Simulation summary

DFT (r2SCAN) predicts that SnIn2Pt2RuY3 [Amm2, No. 38] has a 5s orbital population per In atom (occupied states) of 1.1, a centroid of the occupied In 5s PDOS (EF = 0) of -5.95 eV, a 5p orbital population per In atom (occupied states) of 2.2, a centroid of the occupied In 5p PDOS (EF = 0) of -2.55 eV, a 5s orbital population per Sn atom (occupied states) of 1.3 and a centroid of the occupied Sn 5s PDOS (EF = 0) of -7.91 eV.
DFT (r2SCAN) gives Ti6ZnN4 [Cmcm, No. 63] a 3d orbital population per Zn atom (occupied states) of 9.9, a centroid of the occupied Zn 3d PDOS (EF = 0) of -7.58 eV, a 3d orbital population per Ti atom (occupied states) of 2.7, a centroid of the occupied Ti 3d PDOS (EF = 0) of -2.90 eV, a 2p orbital population per N atom (occupied states) of 4.2 and a centroid of the occupied N 2p PDOS (EF = 0) of -5.48 eV.
r2SCAN+U gives GaCuTlF6 [C2, No. 5] a 6s orbital population per Tl atom (occupied states) of 1.9, a mean energy of the filled thallium 6s states measured from the valence band edge of -1.39 eV, a 6p orbital population per Tl atom (occupied states) of 0.3, a mean energy of the filled thallium 6p states measured from the valence band edge of -3.17 eV, a 3d orbital population per Cu atom (occupied states) of 9.1 and a mean energy of the filled copper 3d states measured from the valence band edge of -3.08 eV.
DFT (r2SCAN) predicts that Ti10BSb6 [P-31m, No. 162] has a 3d orbital population per Ti atom (occupied states) of 3.1, a centroid of the occupied Ti 3d PDOS (EF = 0) of -1.75 eV, a 2p orbital population per B atom (occupied states) of 2.7, a centroid of the occupied B 2p PDOS (EF = 0) of -2.43 eV, a 5s orbital population per Sb atom (occupied states) of 1.5 and a centroid of the occupied Sb 5s PDOS (EF = 0) of -10.63 eV.
r2SCAN+rVV10 gives ordered W0.5Mo0.5Se2 [P-6m2, No. 187] a 5d orbital population per W atom (occupied states) of 5.0, a mean energy of the filled tungsten 5d states measured from the valence band edge of -3.16 eV, a 4d orbital population per Mo atom (occupied states) of 5.2, a mean energy of the filled molybdenum 4d states measured from the valence band edge of -3.11 eV, a 4p orbital population per Se atom (occupied states) of 4.2 and a mean energy of the filled selenium 4p states measured from the valence band edge of -3.67 eV.
DFT (r2SCAN) predicts that Al2Ir2Si [P-3m1, No. 164] has a 5d orbital population per Ir atom (occupied states) of 8.2, a centroid of the occupied Ir 5d PDOS (EF = 0) of -3.45 eV, a 3p orbital population per Al atom (occupied states) of 2.1, a centroid of the occupied Al 3p PDOS (EF = 0) of -4.07 eV, a 3p orbital population per Si atom (occupied states) of 2.6 and a centroid of the occupied Si 3p PDOS (EF = 0) of -4.92 eV.
r2SCAN+rVV10 gives HgTlO [C2/m, No. 12] a 2p orbital population per O atom (occupied states) of 5.0 and a mean energy of the filled oxygen 2p states measured from the valence band edge of -2.97 eV.
DFT (r2SCAN) gives ordered ScIn1.5Al0.5 [Cmmm, No. 65] a 3d orbital population per Sc atom (occupied states) of 2.0, a centroid of the occupied Sc 3d PDOS (EF = 0) of -1.56 eV, a 5s orbital population per In atom (occupied states) of 1.1, a centroid of the occupied In 5s PDOS (EF = 0) of -5.82 eV, a 5p orbital population per In atom (occupied states) of 2.3 and a centroid of the occupied In 5p PDOS (EF = 0) of -3.06 eV.
DFT (r2SCAN) gives MgRuAl11 [C2/m] a 4d orbital population per Ru atom (occupied states) of 7.7, a centroid of the occupied Ru 4d PDOS (EF = 0) of -3.01 eV, a 3p orbital population per Al atom (occupied states) of 2.2 and a centroid of the occupied Al 3p PDOS (EF = 0) of -4.38 eV.
r2SCAN+rVV10 predicts that C5H11CuNO7S [P2_1, No. 4] has a 2p orbital population per C atom (occupied states) of 2.3, a mean energy of the filled carbon 2p states measured from the valence band edge of -6.15 eV, a 2p orbital population per O atom (occupied states) of 4.9, a mean energy of the filled oxygen 2p states measured from the valence band edge of -4.49 eV, a 3p orbital population per S atom (occupied states) of 4.0 and a mean energy of the filled sulfur 3p states measured from the valence band edge of -2.35 eV.
DFT (r2SCAN) gives Pt4Pd3Nb2 [C2/m, No. 12] a 4d orbital population per Nb atom (occupied states) of 4.0, a centroid of the occupied Nb 4d PDOS (EF = 0) of -3.18 eV, a 4d orbital population per Pd atom (occupied states) of 9.2, a centroid of the occupied Pd 4d PDOS (EF = 0) of -3.23 eV, a 5d orbital population per Pt atom (occupied states) of 8.9 and a centroid of the occupied Pt 5d PDOS (EF = 0) of -3.59 eV.
DFT (r2SCAN) predicts that PtIrNbTa [Pmmm, No. 47] has a 5d orbital population per Ta atom (occupied states) of 3.9, a centroid of the occupied Ta 5d PDOS (EF = 0) of -2.73 eV, a 4d orbital population per Nb atom (occupied states) of 4.3, a centroid of the occupied Nb 4d PDOS (EF = 0) of -2.67 eV, a 5d orbital population per Ir atom (occupied states) of 7.9 and a centroid of the occupied Ir 5d PDOS (EF = 0) of -3.28 eV.
DFT (r2SCAN) predicts that Gd(OH)Se [P21/m] has a 1s orbital population per H atom (occupied states) of 0.3, a mean energy of the filled hydrogen 1s states measured from the valence band edge of -7.30 eV, a 4p orbital population per Se atom (occupied states) of 4.8 and a mean energy of the filled selenium 4p states measured from the valence band edge of -1.46 eV.
r2SCAN+U gives Cr2MnZnO6 [R3, No. 146] a 3d orbital population per Zn atom (occupied states) of 9.9, a mean energy of the filled zinc 3d states measured from the valence band edge of -5.10 eV, a 3d orbital population per Mn atom (occupied states) of 4.8, a mean energy of the filled manganese 3d states measured from the valence band edge of -4.50 eV, a 3d orbital population per Cr atom (occupied states) of 4.1 and a mean energy of the filled chromium 3d states measured from the valence band edge of -2.31 eV.
DFT (r2SCAN) predicts that InCa2Ge [Amm2, No. 38] has a 4p orbital population per Ge atom (occupied states) of 3.7 and a centroid of the occupied Ge 4p PDOS (EF = 0) of -1.74 eV.
DFT (r2SCAN) gives Sc3Rh2In3 [P-62m] a 5p orbital population per In atom (occupied states) of 2.3 and a centroid of the occupied In 5p PDOS (EF = 0) of -2.72 eV.
r2SCAN+rVV10 gives BaTe2 (barium ditelluride) [I4/mcm, No. 140] a 5p orbital population per Ba atom (occupied states) of 6.0, a mean energy of the filled barium 5p states measured from the valence band edge of -13.57 eV, a 5s orbital population per Te atom (occupied states) of 1.9, a mean energy of the filled tellurium 5s states measured from the valence band edge of -10.97 eV, a 5p orbital population per Te atom (occupied states) of 4.7 and a mean energy of the filled tellurium 5p states measured from the valence band edge of -2.50 eV.
DFT (r2SCAN) predicts that MnAg2AsS4 [I-4, No. 82] has a 4d orbital population per Ag atom (occupied states) of 9.8, a centroid of the occupied Ag 4d PDOS (EF = 0) of -3.62 eV, a 3d orbital population per Mn atom (occupied states) of 5.3, a centroid of the occupied Mn 3d PDOS (EF = 0) of -2.97 eV, a 4s orbital population per As atom (occupied states) of 1.8 and a centroid of the occupied As 4s PDOS (EF = 0) of -11.68 eV.
r2SCAN+rVV10 gives La6GeP4 [Cmcm, No. 63] a 5d orbital population per La atom (occupied states) of 2.0, a 4f orbital population per La atom (occupied states) of 0.1, a centroid of the occupied La 4f PDOS (EF = 0) of -1.86 eV, a 4s orbital population per Ge atom (occupied states) of 1.4, a centroid of the occupied Ge 4s PDOS (EF = 0) of -7.51 eV and a 4p orbital population per Ge atom (occupied states) of 3.1.
r2SCAN+rVV10 predicts that RbTl3Ce2Se6 [C2/m] has a 4p orbital population per Rb atom (occupied states) of 6.0, a mean energy of the filled rubidium 4p states measured from the valence band edge of -10.52 eV, a 6s orbital population per Tl atom (occupied states) of 1.9, a mean energy of the filled thallium 6s states measured from the valence band edge of -4.62 eV, a 6p orbital population per Tl atom (occupied states) of 1.0 and a 5d orbital population per Ce atom (occupied states) of 2.1.
DFT (r2SCAN) gives MoVN2 [P6_3/mmc, No. 194] a 3d orbital population per V atom (occupied states) of 3.6, a centroid of the occupied V 3d PDOS (EF = 0) of -2.79 eV, a 4d orbital population per Mo atom (occupied states) of 4.4, a centroid of the occupied Mo 4d PDOS (EF = 0) of -4.86 eV, a 2p orbital population per N atom (occupied states) of 4.1 and a centroid of the occupied N 2p PDOS (EF = 0) of -6.01 eV.
DFT (r2SCAN) predicts that Nb2Ni3Si [P63/mmc] has a 4d orbital population per Nb atom (occupied states) of 4.3, a centroid of the occupied Nb 4d PDOS (EF = 0) of -2.47 eV, a 3d orbital population per Ni atom (occupied states) of 8.8, a centroid of the occupied Ni 3d PDOS (EF = 0) of -2.50 eV, a 3p orbital population per Si atom (occupied states) of 3.1 and a centroid of the occupied Si 3p PDOS (EF = 0) of -4.25 eV.
DFT (r2SCAN) predicts that Pd5SnSb [P4/mmm] has a 4d orbital population per Pd atom (occupied states) of 9.4, a centroid of the occupied Pd 4d PDOS (EF = 0) of -3.34 eV, a 5s orbital population per Sn atom (occupied states) of 1.4, a centroid of the occupied Sn 5s PDOS (EF = 0) of -8.17 eV, a 5p orbital population per Sn atom (occupied states) of 2.5 and a centroid of the occupied Sn 5p PDOS (EF = 0) of -4.35 eV.
r2SCAN+rVV10 gives C10H10N2O8S2Zn [P-1, No. 2] a 2p orbital population per N atom (occupied states) of 3.4, a mean energy of the filled nitrogen 2p states measured from the valence band edge of -6.31 eV, a 1s orbital population per H atom (occupied states) of 0.6, a mean energy of the filled hydrogen 1s states measured from the valence band edge of -6.07 eV, a 3d orbital population per Zn atom (occupied states) of 9.9 and a mean energy of the filled zinc 3d states measured from the valence band edge of -3.97 eV.
DFT (r2SCAN) gives Sc6AuO12 [R-3, No. 148] a 5d orbital population per Au atom (occupied states) of 8.1, a centroid of the occupied Au 5d PDOS (EF = 0) of -5.21 eV, a 3d orbital population per Sc atom (occupied states) of 1.2, a centroid of the occupied Sc 3d PDOS (EF = 0) of -2.41 eV, a 2p orbital population per O atom (occupied states) of 4.9 and a centroid of the occupied O 2p PDOS (EF = 0) of -2.00 eV.
DFT (r2SCAN) gives Pb2Fr2Ge2O7 [P-3m1, No. 164] a 4p orbital population per Ge atom (occupied states) of 1.0, a mean energy of the filled germanium 4p states measured from the valence band edge of -3.54 eV, a 2p orbital population per O atom (occupied states) of 5.1 and a mean energy of the filled oxygen 2p states measured from the valence band edge of -1.79 eV.
DFT (r2SCAN) predicts that La2RuPt [P4/mmm] has a 5d orbital population per La atom (occupied states) of 2.1, a centroid of the occupied La 5d PDOS (EF = 0) of -2.48 eV, a 4f orbital population per La atom (occupied states) of 0.2, a centroid of the occupied La 4f PDOS (EF = 0) of -1.81 eV, a 4d orbital population per Ru atom (occupied states) of 7.4 and a centroid of the occupied Ru 4d PDOS (EF = 0) of -1.53 eV.
DFT (r2SCAN) predicts that Y8C3NS4 [R-3m, No. 166] has a 4d orbital population per Y atom (occupied states) of 1.7, a centroid of the occupied Y 4d PDOS (EF = 0) of -3.17 eV, a 2p orbital population per C atom (occupied states) of 3.4, a centroid of the occupied C 2p PDOS (EF = 0) of -1.89 eV, a 2p orbital population per N atom (occupied states) of 4.2 and a centroid of the occupied N 2p PDOS (EF = 0) of -3.29 eV.
r2SCAN+rVV10 predicts that SnLaSb3 [Pbcm, No. 57] has a 5p orbital population per Sn atom (occupied states) of 2.1, a 5s orbital population per Sb atom (occupied states) of 1.7, a centroid of the occupied Sb 5s PDOS (EF = 0) of -9.18 eV, a 5p orbital population per Sb atom (occupied states) of 3.3 and a centroid of the occupied Sb 5p PDOS (EF = 0) of -2.69 eV.
r2SCAN+rVV10 predicts that C15H13BrN2 [P-1, No. 2] has a 2p orbital population per C atom (occupied states) of 2.8, a mean energy of the filled carbon 2p states measured from the valence band edge of -4.85 eV, a 1s orbital population per H atom (occupied states) of 0.7, a mean energy of the filled hydrogen 1s states measured from the valence band edge of -5.61 eV, a 2p orbital population per N atom (occupied states) of 3.5 and a mean energy of the filled nitrogen 2p states measured from the valence band edge of -4.39 eV.
r2SCAN+rVV10 predicts that CuC10N2H8I2Cl2 [P-1, No. 2] has a 2p orbital population per C atom (occupied states) of 2.8, a mean energy of the filled carbon 2p states measured from the valence band edge of -5.36 eV, a 5p orbital population per I atom (occupied states) of 4.9, a mean energy of the filled iodine 5p states measured from the valence band edge of -1.73 eV, a 3p orbital population per Cl atom (occupied states) of 5.6 and a mean energy of the filled chlorine 3p states measured from the valence band edge of -1.82 eV.
DFT (r2SCAN) gives Zr2ON2 [P1, No. 1] a 4d orbital population per Zr atom (occupied states) of 1.9, a mean energy of the filled zirconium 4d states measured from the valence band edge of -3.16 eV, a 2p orbital population per O atom (occupied states) of 4.9, a mean energy of the filled oxygen 2p states measured from the valence band edge of -3.93 eV, a 2p orbital population per N atom (occupied states) of 4.2 and a mean energy of the filled nitrogen 2p states measured from the valence band edge of -2.06 eV.